Calculated properties

We ran PBE0-D3(BJ)//ωB97X-D3(BJ) on the gas-phase dissociative ionization e⁻ + MgCl(SMe) → Mg(SMe) + Cl⁺ + 2 e⁻ (remark: not checked against measurements) and found that its thermochemical threshold energy at 0 K is 17.60 eV. When an O atom (in C8H11O2Si; bonded to C and Si; accepting an H bond from O; one of 2 alike) of the adsorbed product of the step O-H* + SiPh(OMe)3 → O-SiPh(OMe)2* + MeOH on SiO$_{2}$(101) (α-cristobalite, single SiOH: 4.9 nm⁻²) (coverage 0.61 per nm²) is calculated with r²SCAN ΔSCF on r²SCAN+rVV10 geometries (remark: its lab check passed, but had no case like this; the product may have lower forms), the core-level O 1s binding energy (from the vacuum level of the adsorbate-free surface, calibrated to one measured line) is 538.28 eV, the core-level O 1s binding-energy shift (relative to the substrate's own line) is 0.31 eV, the initial-state part of the O 1s shift (relative to the substrate's own line) is 0.37 eV and the final-state (screening) part of the O 1s shift (relative to the substrate's own line) is -0.06 eV.